Computed values

Compound; Symmetry; Case; Theory; Remark; Result
metal-insulator-metal stack (amorphous HfO₂, W(110) electrodes, O excess of 6.2 atoms/nm²); -; "added O atom (bonded to 3 W at 2.03 to 2.08 Å; 1.3 Å outside the electrode's outer plane) at interstitial O (1.3 Å outside the electrode's outer plane) in a stack"; r²SCAN ΔSCF; "atoms' shifts narrowly missed their lab check; one small model of the interface; the stack has a lower, rebuilt form; includes a wider rearrangement of the stack; the oxide's binding energies are probably too high"; O 1s BE (vs. E_F, calibrated to one measured line) 530.60 eV
2H-moly disulfide; -; C dopant on a S site, total magnetization (μB): 0 for q = 0, 1 for q = -1; DD-r²SCAN; -; "generalized coordinate change ΔQ, charge states 0/-1 0.89 amu^½ Å; max. atomic displacement, 0/-1 0.14 Å"
ordered In₀.₅Al₀.₅P; P4̄m2, tetragonal; Bi dopant on an In site; HSE06 hybrid DFT; -; "ZPL energy for electron capture by the +1 charge state 1.31 eV; E_rel (e⁻ capture at q = +1) 0.22 eV; ⟨ħω⟩ (e⁻ capture, initial q = +1) 40 meV; lower limit on the Huang–Rhys factor for electron capture by a center of charge +1 5.4; classical NMP barrier (e⁻ capture, initial charge state +1) 1.40 eV; peak emission energy E_em for electron capture at charge +1 (if radiative) 1.10 eV"
the gas-phase dissociative ionization e⁻ + Zr(OMe)4(NCMe) → Zr(OMe)4 + MeCN⁺ + 2 e⁻; -; NCMe: acetonitrile; B2GP-PLYP-D3(BJ)//ωB97X-D3(BJ); not checked against measurements; thermodynamic threshold (T = 0 K) 12.36 eV
bare cubic TaN(100), distorted; -; "surface N atom (bonded to 2 Ta, and to C of the adsorbate; 0.7 Å above the adsorbate-free surface's top heavy atom) beside intact adsorbed CO2, coverage 0.65 per nm²"; PBEsol ΔSCF on r²SCAN+rVV10 geometries; "its lab check passed, but had no case like this; the thin slab distorts; the surface is metastable, as it has a lower form; the slab is probably too thin, so it may be 0.4 eV off; a bond of the surface opens"; "N 1s binding energy (referenced to the Fermi level, calibrated to one measured line) 397.31 eV; nitrogen 1s core-electron binding energy shift (ΔCEBE) from the same level in the substrate -1.33 eV"
B1 magnesium monoxide; -; Pd dopant on a Mg site, total magnetization (μB): 1 for q = +1, 2 for q = 0; HISS + one-dimensional multiphonon theory with HSE06 coupling; "from an extrapolated curve; other routes probably dominate; such values missed their lab check badly, and real capture can be far faster"; direct multiphonon hole capture cross-section at room temperature, charge state 0 5.2e-21 cm²
Nb₂O₅ with an amorphous structure; -; reaction Nb-O + HF → Nb-F + H-O of one molecule with one Nb-O bond, arithmetic mean across 3 typical bonds; PBE0-D3(BJ) on r²SCAN+rVV10 geometries; "the same calculation in r2SCAN+rVV10 missed its lab check on reaction energies; a learned potential made the glass; the search is unsure in glasses with a metal; many such bonds gave no path; at some sites the attacked bond doesn't fully break"; energy of reaction from the separated gas molecule and glass, negative when energetically favored -0.18 eV
Ta₂O₅ with an amorphous structure; -; one Ne atom, at one cell's bottleneck, in a ring of 5 Ta and 5 O atoms, centred 1.72 Å from the nearest atom of the undisturbed glass, closest contact Ne to O 2.23 Å; rev-vdW-DF2 on r²SCAN+rVV10 geometries; "not checked against measurements; a learned potential made the glass; the top is approximate, as no saddle converged"; "activation energy of permeability (peak of the lowest-barrier path across the glass, gas-phase reference) 1.58 eV; overall diffusion barrier along the optimal minimum-energy path (MEP) through the glass, referenced to the lowest-energy site 1.58 eV"
amorphous indium gallium zinc oxide with an atomic ratio of In:Ga:Zn = 2:1:2; -; O atom (neighbours Ga at 1.86 Å (which has 5 O), Zn at 2.01 Å (4 O), In at 2.08 Å (5 O)), melt-quench model no. 5, without defects, 1 eV smearing, energy calibration from the experimental ZnO peak position; r²SCAN with half a core hole; "not checked against measurements; a learned potential made the glass"; "O K-edge absorption intensity at the top of peak 1 of 3 (as a cross section) 1.00 Mb; σ_abs at O K-edge peak 2 of 3 1.06 Mb; O K-edge XANES peak cross-section (peak 3 of 3) 0.61 Mb"
an extra Zn atom in amorphous SnO2; -; charge +2, mean over cells' lowest sites; r2SCAN meta-GGA; a learned potential made the glass; "Q_B(Zn) 1.33 e; total magnetization 0.0 μB"
near-interface Si-O bond in amorphous SiO₂/β-Ga₂O₃(2̄01); -; 1.7 Å into the amorphous SiO2 from interface 1, total charge 0, reaction: Si-O + H2O → Si-OH + H-O; r²SCAN + harmonic transition-state theory; "one path at one site in one model; the bonds that change differ from those named; only H's modes are counted, with one too many at the saddle; no tunnelling; not checked against measurements"; "H/D KIE for the reverse step at 125 °C 0.5; H/D KIE for the reverse step at 400 °C 0.7"
2H-phase WS₂ (P63/mmc) with 2.08% Cl-for-S substitution (dopant concentration 7.7×10²⁰ cm⁻³); -; bulk, supercell with neutral dopants, fixed undoped r2SCAN+rVV10 lattice, Wyckoff site symmetry 3m, spin-orbit coupling omitted; r²SCAN on r²SCAN+rVV10 geometries; "not checked against measurements; another form is close in energy, and other methods may prefer it; the band is ill-defined at some k-points"; "doped-to-undoped band velocity ratio at the Fermi surface, corrected for supercell band folding 0.98; unfolded spectral weight at the Fermi level 85 %; Cl contribution to the band at the Fermi level 1.4 %; projected weight of the undoped band on the atom to be replaced, at the Fermi surface 0.5 %"
cleavage of Ge-O in Ge(OH)F₂-OSiH₃ by aqueous H₂O₂, keeping the H₂O₂ O-O bond, cluster model of the SiGe oxide; -; associative attack at 1 molar etchant, with 3 more water molecules included explicitly; ωB97M-V/SMD//B3LYP-D4; this method missed its lab check; "Gibbs energy change ΔG for forming the prereaction complex from the separated reactants at 25 °C 23.9 kJ/mol; relative free energy ΔG of the adduct IM1 at 25 °C (separated reactants taken as zero) 13.1 kJ/mol; Gibbs energy ΔG of the 2nd intermediate (addition complex) relative to the infinitely separated reactants at 25 °C 11.5 kJ/mol; ΔG‡ for Ge-O bond formation via TS3 measured from the separated reactants at 25 °C 29.7 kJ/mol; relative free energy ΔG of the adduct INT3 at 25 °C with the separated reactants as reference 15.6 kJ/mol; Gibbs free energy of the fourth transition state (H transfer) relative to the separated reactants at 25 °C 23.4 kJ/mol"
α-cristobalite SiO2(101) with 4.9 single silanols per nm²; -; band of the O-H stretch of weakly hydrogen-bonded OH bonded to Si (one mode per cell) at the reacting site after the step Hf-O-H* + SiMe3(NMe2) → Hf-O-SiMe3* + HNMe2 (earlier: HfCl4 binds at O-H and loses Cl as HCl, then H2O replaces the grafted group's Cl with OH, releasing HCl (three times)), 1.6 nm² cell; rev-vdW-DF2; "not checked against measurements; another conformer than in r2SCAN+rVV10; the product may have lower forms"; out-of-plane IR intensity per cell 14 km/mol
phosphorus vacancy near the interface of HfO₂ with the In-terminated (001) surface of InP; -; 4.9 Å into the InP from interface 2, the lower cation-terminated (001) face of InP against HfO2, at a site bonded to 4 In; r2SCAN meta-GGA; "one site in one model; one charge is only metastable; the same calculation in HSE06 missed its lab check"; -1/-2 CTL relative to the InP VBM 1.35 eV
WZ Al₀.₈₆B₀.₁₄N(0001) between (0001)-oriented titanium plates with no voltage across them; -; 8 cation planes thick, ordered alloy with zigzag chains of the rarer cation, hcp Ti strained to fit the film, single domain, at the interface that the polarization points away from; r²SCAN+rVV10; "not checked against measurements; an electrode reconstructed; an interface reacted"; "d_int (last cation plane of the film to first plane of the electrode) 2.14 Å; first-layer buckling of the electrode 0.12 Å; net Bader charge on the half of the electrode adjacent to the interface 10.67 e/nm²; average Bader charge of the film's outermost N atoms -2.25 e; maximum vertical offset Δz of the film's N from its outermost cations (positive toward the electrode) 3.33 Å"
adsorbate-free Rh (111) facet; -; "surface Rh atom (bonded to 9 Rh, and to N of the adsorbate; 0.1 Å above the adsorbate-free surface's top heavy atom; one of 2 alike) beside the adsorbed product of the step SiMe3(NMe2) → SiMe3* + NMe2*, surface coverage 1.01 nm⁻²"; r²SCAN ΔSCF on r²SCAN+rVV10 geometries; "its lab check passed, but had no case like this; the product may have lower forms"; "Rh 3d5/2 binding energy (referenced to the Fermi level, calibrated to one measured line) 307.16 eV; rhodium 3d5/2 core-electron binding energy shift (ΔCEBE) from the same level in the substrate -0.06 eV; Rh 3d5/2 CLS in the initial-state approximation, relative to the substrate peak -0.23 eV; final-state contribution to the Rh 3d5/2 core-level shift relative to the substrate peak 0.17 eV"
a-In-Zn-O (cation ratio In:Zn = 1:5); -; "In atom (bonded to 5 O; 3.17 Å from the defect) at interstitial H (charge +1; as a hydroxyl; nearest metals Zn at 2.3 Å, Zn at 2.4 Å, Zn at 2.5 Å, Zn at 2.6 Å and Zn at 3.1 Å)"; r2SCAN meta-GGA; "not checked against measurements; a learned potential made the glass; without the cell's charged background, about 0.2 eV higher per unit of positive charge; with the core hole its sign may differ"; "initial-state chemical shift of the In 1s binding energy from its mean in the defect-free film 0.21 eV; initial-state In 1s core-level binding energy shift relative to the same atom in the defect-free structure 0.01 eV"
amorphous indium gallium zinc oxide with an atomic ratio of In:Ga:Zn = 3:1:1; -; "In atom (bonded to 6 O; to 5 O without the defect; 2.64 Å from the defect) at interstitial H (charge +1; as a hydroxyl; nearest metals Zn at 2.3 Å, In at 2.6 Å, In at 2.6 Å, In at 2.6 Å and In at 3.0 Å)"; HSE06 on r²SCAN geometries; "such values missed their lab check, which had only other elements; a learned potential made the glass; the structure isn't a minimum in HSE06; includes a lasting rearrangement of the glass"; C_Q(¹¹⁵In) -126 MHz
a single Ti adatom on Hf(0001); -; -; transition-state theory on PBEsol; "the same calculation in r2SCAN+rVV10 missed its lab check on barriers; only a scale, as the barrier is under 3 kT"; "rate constant k_hop(25 °C) per path, easiest direction 3.1e+11 s⁻¹; rate constant k_hop(100 °C) per path, easiest direction 4.4e+11 s⁻¹; rate constant k_hop(250 °C) per path, easiest direction 6.6e+11 s⁻¹; rate constant k_hop(400 °C) per path, easiest direction 8.3e+11 s⁻¹"
GaAs (F-43m) with F on 3.12% of the As sites (6.9×10²⁰ cm⁻³); -; neutral dopant superlattice, r2SCAN cell parameters of the undoped host, mm2 (C_2v) symmetry at the dopant, SOC excluded; r2SCAN meta-GGA; not checked against measurements; "conduction band energy at the L point with respect to the CBM in the pristine host 0.409 eV; change from undoped to doped in the band-edge-referenced energy of the L conduction valley -0.125 eV"
amorphous In-Ga-Zn oxide (In:Ga:Zn = 10:1:1); -; O atom (bonded to 3 In at 2.13 to 2.15 Å), defect-free, quenched sample 5; r²SCAN with semicore states; "such values missed their lab check; a learned potential made the glass"; C_Q (e²qQ/h) of ¹⁷O 4.66 MHz
amorphous Ga-Zn oxide (Ga:Zn = 5:1); -; "O atom (bonded to 3 Ga; 2.47 Å from the defect) at an O vacancy with one H 2.1 Å away (charge -1; as H on metal; the missing O was bonded to 3 Ga; the metals nearest to the vacant site are Ga at 1.5 Å, Ga at 1.7 Å, Ga at 2.5 Å, Ga at 3.5 Å and Zn at 3.5 Å)"; LAK on r²SCAN geometries; "such values missed their lab check; a learned potential made the glass; metals trap two of the electrons; the sign means little, as η is near 1"; C_Q (e²qQ/h) of ¹⁷O -3.32 MHz
bare Pt(111); -; "C atom (in C2H5; bonded to 2 H and C, and to Pt of the surface; one of 2 alike) of reacted AlEt3 (split into C2H5Al (on Pt) and 2 × C2H5 (on Pt)), coverage 0.94 per nm²"; r²SCAN ΔSCF on r²SCAN+rVV10 geometries; "its lab check passed, but had no case like this; other products may be lower"; C 1s binding energy (referenced to the Fermi level, calibrated to one measured line) 283.25 eV